Task: estimate the transition-state theory on r2SCAN+rVV10 result for one Kr atom in amorphous SiO2 (at one cell's bottleneck, in a ring of 7 Si and 7 O atoms, centred 2.19 Å from the nearest atom of the undisturbed glass, closest contact Kr to O 2.63 Å) (remark: not checked against measurements; a learned potential made the glass; may hold only below about 10^5 Pa; uncertain by an order of magnitude or more).
Answer: log_10 of the 25 °C dilute-gas permeability through that cell, expressed in mol s⁻¹ m⁻¹ Pa⁻¹ -43.5